HSE06 on r2SCAN+rVV10 geometries predicts that a free-standing (001) film of 6 cation layers cut from polar orthorhombic (Pca21) ZrO2 (polar axis c, at -3% biaxial strain, bare, faces named by its polarization as cut) (remark: not checked against measurements; the film left that phase as it relaxed, and what it became depends on the search; the k-mesh can miss a band edge) has an ionization energy (IE) of the surface toward which the polarization points of 8.52 eV, a VBM depth below the vacuum level of the negative polar face of 8.52 eV, an EA (positive polar face) of 3.35 eV, an electron affinity of the negative polar surface of 3.35 eV and a calculated electronic band gap (counting any surface states) of 5.17 eV.
one-shot HSE06 on r2SCAN+rVV10 orbitals and geometries predicts that a free-standing (101) slab of tetragonal (P42/nmc) HfO2 with 3 cation layers (planes indexed in a 3.6 Å × 3.6 Å × 5.2 Å cell, no surface passivation, after in-plane cell relaxation, using pre-relaxation areas) (remark: not checked against measurements; the film left that phase as it relaxed, and what it became depends on the search; the k-mesh can miss a band edge) has an ionisation energy I (mean of top and bottom faces) of 8.37 eV, an average electron affinity (EA) of the top and bottom surfaces of 2.35 eV and a calculated electronic band gap (counting any surface states) of 6.02 eV.
r2SCAN+rVV10 gives an m-Hf0.5Zr0.5O2 (001) slab in vacuum (P21/c, 6 cation layers) (layer-by-layer Hf/Zr alternation, 1 O per surface exchanged for F (2 F per O) in a 27 Å² cell) (remark: the same calculation in HSE06 missed its lab check; the k-mesh can miss a band edge) an ionisation potential from the bulk valence band maximum at the higher-vacuum-level face of 7.72 eV and a bulk-based ionization potential (IP) of the surface with lower E_vac of 7.65 eV.